DFT results

Within PBE, trigonal CdZnS2 (space group No. 156) is found to have a harmonic mean of the directional hole effective masses of 0.412 m₀.
Within PBE, Li2HfTa (space group Pmm2) is found to have a density of electronic states g(E) within roughly 0.4 eV on either side of the Fermi level of 0.658 states/eV per atom.
monoclinic PtPdTe2Se2 (space group No. 3) (m/n superlattice, m = 2, n = 2) was studied in PBE, where its calculated E_gap equals 0.0 eV.
Within PBEsol, orthorhombic HfNbVTiSi8 (space group No. 38) (m/n superlattice, m = 2, n = 2) is found to have a mean nearest-neighbour (NN) distance of vanadium for a coordination number of 10 of 2.611 Å.
Within SCAN, monoclinic SnPbSi2CGe3 (space group No. 6) (m/n superlattice, m = 2, n = 2) is found to have a V/N of 23 Å^3/atom.
Within PET-OMAD-S (machine-learned potential), Ga4Sb3P (space group P-43m) is found to have a ΔHf of -0.2 eV atom⁻¹.
A sheet of WSSe (bilayer, 0° twist, S atop Se) was studied in HSE06@PBE, where its calculated E_gap equals 1.7 eV.
monoclinic RuPtNi2Ge4 (space group No. 6) was studied in PBEsol, where its lattice parameter a equals 5.370 Å, its lattice parameter b equals 3.545 Å, its c equals 6.073 Å, its ρ equals 10.11 g/cm3, its average nearest-neighbor distance equals 2.406 Å and its conventional-cell β equals 90.34 degrees.